crystal & space group & functional & calculated band-gap energy [eV] \\
\hline
Re2B3 & #166 & DFT-r2SCAN & 0.00 \\
SnAl2Te4 & #166 & DFT-PBEsol & 0.31 \\